Ti2Ru3Ir3Al4 (Imm2), Co substituting for Ir (next to 6 Al, 4 Ir, 2 Ru and 2 Ti), 1 in 6 | DFT (LDA) | density of states within about 0.4 eV of the Fermi level 0.329 states/eV per atom